| Compound | Symmetry | System | Method | Remark | Calculated Eg [eV] |
|---|---|---|---|---|---|
| Al1 Au3 Pd1 | C2/m | - | hybrid DFT (HSE06) | - | 0.00 |
| Cu3 Ga8 Pd2 | Cmmm | - | DFT-PBEsol | - | 0.00 |
| Hf2 Ir1 Pd1 | Cmcm | - | r²SCAN+SOC | - | 0.00 |
| Mg2 S1 Se1 Te2 Zn2 | P-4 | - | DFT (r2SCAN) | - | 2.32 |
| Bi1 Cu1 O3 | Pnma | - | hybrid DFT (HSE06) | doubtful | 0.21 |
| (110)-oriented Cd1 Mg1 Te2 surface | Pmc21 | 7.9 Å film | BLYP+D3(BJ) | - | 2.07 |
| (11-20)-oriented Cu1 Ni2 Ru1 surface | R3m | 6.4 Å film | PBEsol+DMFT | - | 0.00 |
| Al2 Ni3 Y1 | Cmmm | - | DFT (r2SCAN) | - | 0.00 |
| La2NBi | P4/nmm | (100) surface, 9.5 Å film | hybrid DFT (HSE06) | - | 0.89 |
| Ag4 Au1 | - | (110) thin film, about 9 Å thick ({210} on the underlying cubic axes), with Cu for the outermost Ag | hybrid DFT (HSE06) | - | 0.00 |
| (100)-oriented Ag8 Au3 surface | C2/m | 13.1 Å film | HISS | - | 0.00 |
| Cs4KH5 | - | (11-20) film, about 9 Å thick (on the ordered crystal's own axes), with Tl for the outermost Cs | DFT (r2SCAN) | - | 2.12 |
| (10-10)-oriented Sr1 Zn2 surface | P63/mmc | 10.0 Å film | HSE12s | - | 0.00 |
| Al3 Ir1 Nb2 | - | (10-10) thin film, about 9 Å thick (on the ordered crystal's own axes), with Co for the outermost Al | DFT-PBEsol | - | 0.00 |
| PdCu5 | Cmmm | (100) surface, 7.3 Å film | r²SCAN+SOC | - | 0.00 |
| (10-10)-oriented F1 Se1 Y1 surface | P63/mmc | 3.5 Å film | HISS+SOC | - | 3.40 |